freestanding ZrO₂ membrane with (100) faces and 6 cation layers, derived from the polar oIII polymorph (Pca2_1), P along c, 1×2 supercell, clean faces, 1 Sn_Zr per 51 Å² cell, dopants in the subsurface cation layer by one-shot HSE06 on r²SCAN+rVV10 orbitals and geometries (remark: not checked against measurements) => solution energy (taking up rutile SnO2 and giving off monoclinic ZrO2) 0.221 eV per Sn